When a pair of substitutional copper (replacing molybdenum) and interstitial hydrogen atoms in molybdenum (Mo) (#229) (108-site supercell, 3.60 Å apart, sharing 1 host neighbour, H beside 4 Mo) is calculated with RPBE on rescaled r2SCAN geometries (remark: not checked against measurements), the binding energy Eb (positive values indicate an attractive interaction) is 0.053 eV.